When lithium borocarbide in P6₃/mmc, hexagonal is calculated with strained cells' levels (r2SCAN, without spin-orbit coupling), the electrons' deformation potential is 2.3 eV. We ran strained cells' levels (r2SCAN, without spin-orbit coupling) on SnGeTe2 in R3m and found that its electrons' deformation potential is 2.8 eV. We ran strained cells' levels (r2SCAN, without spin-orbit coupling) on Cu₂MgSiSe₃S in Cm, monoclinic and found that its electrons' deformation potential is 5.8 eV. We ran strained cells' levels (r2SCAN, without spin-orbit coupling) on Y₃CuSnSe₇ in P6₃, hexagonal and found that its electrons' deformation potential is 2.2 eV.